Calculated properties

## gaseous ZrCl4(PH3), name: tetrachloro(phosphine)zirconium
ωB97X-D3(BJ) results
θ_max(Cl–Zr–P): 179 °

## gaseous ZrCl4(PH3)⁺, doublet, cation of: tetrachloro(phosphine)zirconium
ωB97X-D3(BJ) results
θ_max(Cl–Zr–P): 172 °